First-principles data

r2SCAN predicts that YRhIn in P-62m, #189 has a λ_dip (reflectance) of 620 nm and a dip reflectivity R_dip of 45 %. r²SCAN+rVV10 gives C₂H₆Cl₃O₂Ta in P-1, #2 an energy above the convex hull of 103 meV/atom, an E_coh of 4.36 eV/atom, a density of 3.15 g/cm3 and an energy of formation including the spin-orbit interaction of -0.972 eV/atom. r2SCAN predicts that Y₆CN₂S₃ in C2/m, #12 has an average QTAIM atomic volume of Y of 14.2 Å³, an average QTAIM atomic volume of C of 20.3 Å³, an average QTAIM atomic volume of N of 17.6 Å³ and an average QTAIM atomic volume of S of 25.5 Å³. r2SCAN gives La₄N₃S in R-3m, #166 a Fermi-level DOS projected onto La 5d orbitals (per eV per La atom) of 0.29, a Fermi-level DOS projected onto La 4f orbitals (per eV per La atom) of 0.039, a Fermi-level DOS projected onto N 2p orbitals (per eV per N atom) of 0.035 and a Fermi-level DOS projected onto S 3p orbitals (per eV per S atom) of 0.022. r²SCAN + SOC gives Na₂InBS₄ in I-4, #82 a SOC-induced valence-band spin splitting of 0.00 meV and a conduction-band spin splitting of 0.00 meV. r²SCAN+rVV10 predicts that C₁₄H₁₅NOS in Pc, #7 has an avg. Bader charge (C) of 0.02 e, an avg. Bader charge (H) of 0.14 e, an avg. Bader charge (O) of -1.24 e, an avg. Bader charge (N) of -1.22 e and an avg. Bader charge (S) of 0.00 e. r2SCAN predicts that NaHg₆F₁₂ in R-3, #148 has a reflectivity for light of wavelength 450 nm of 5 %, a reflectivity for light of wavelength 550 nm of 2 %, a reflectivity for light of wavelength 633 nm of 1 % and a reflectivity for light of wavelength 650 nm of 1 %. r2SCAN gives Nb₂PdAl₃ in P6₃/mmc, #194 a C11 of 307 GPa, a C12 of 78.1 GPa, a C13 of 107 GPa, a C33 of 323 GPa and a C44 of 106 GPa. r²SCAN+rVV10 gives C₂₄H₄₂Br₂N₂S₂Si₂ in P-1, #2 a mean atomic volume of 9.5 Å3/atom. r²SCAN+rVV10 gives HI₂ in C2/m, #12 an absorptive part of the interband relative permittivity at 0.5 eV of 54, an absorptive part of the interband relative permittivity at 0.75 eV of 7.8, an absorptive part of the interband relative permittivity at 1 eV of 2.4, an absorptive part of the interband relative permittivity at 1.25 eV of 1.2, an absorptive part of the interband relative permittivity at 1.5 eV of 1.0 and an absorptive part of the interband relative permittivity at 2 eV of 0.82. r²SCAN+U+rVV10 predicts that Cs₂RbVBr₆ in Fm-3m, #225 has an avg. Bader charge (Cs) of 0.88 e, an avg. Bader charge (Rb) of 0.82 e, an avg. Bader charge (V) of 1.66 e and an avg. Bader charge (Br) of -0.71 e. r2SCAN gives W₂Cr₃Si in R-3m, #166 a saturation magnetic polarisation J_s of 0.015 T and a spin polarisation P(E_F) of 5 %. r2SCAN predicts that CaRhGe2 in Cmcm has a λ_dip (reflectance) of 400 nm and a dip reflectivity R_dip of 35 %. r²SCAN+rVV10 gives Ba₅Ag₂N in Fmmm, #69 a saturation magnetic polarisation J_s of 0.025 T and a spin polarisation P(E_F) of -1 %. r²SCAN+rVV10 gives Ag₂OsCl₆ in R-3, #148 a formation energy from the elements of -0.68 eV/atom. r2SCAN predicts that SrZnSn2 in P21/m has a magnitude of the Zn quadrupole coupling constant of 7.71 MHz and a maximum zinc nuclear quadrupole resonance (NQR) frequency of 2.10 MHz. HSE06 predicts that Y2Cu4ZnGe3 in P-4m2 has a calculated band gap of 0.00 eV. r2SCAN gives SrLa₂ZnO₅ in I4/mcm, #140 an electron mass m* in the basal (ab) plane of 0.74 m_0 and an electron effective mass along [001] of 2.1 m_0. r²SCAN+rVV10 predicts that AlPoAt in P21/c has an energy above the convex hull of 0.0 meV/atom, a density of 6.40 g/cm3 and an energy of formation including the spin-orbit interaction of -0.274 eV/atom. r²SCAN+rVV10 predicts that Rb₃TlBr₄ in I4/mmm, #139 has a V_zz(Tl) of -1.99 ×10²¹ V/m² and a Tl quadrupolar asymmetry parameter η_Q of 0.00. r2SCAN gives Y₁₃Ag₂ in P-1, #2 a plasma energy ħω_p of 1.39 eV, a Fermi velocity v_F (rms) of 1.46 ×10⁵ m/s, a ρ·λ of 40.7 ×10⁻¹⁶ Ω m², a ħω_p,min of 1.24 eV, a maximum plasma frequency of 1.56 eV and a resistivity scaling figure of merit ρλ for the best axis of 33.8 ×10⁻¹⁶ Ω m². r²SCAN + SOC predicts that Si₂O₃(OH)₂ in C2, #5 has an electronic band gap at the r2SCAN+SOC level of 6.37 eV. r2SCAN predicts that Hf₂ON₂ in P1, #1 has an effective mass of electrons of 0.66 m_0. r2SCAN predicts that ZrTi₂Ga₄ in I4/mmm, #139 has an average interband dielectric loss factor ε″ over the 800–2500 nm band of 22.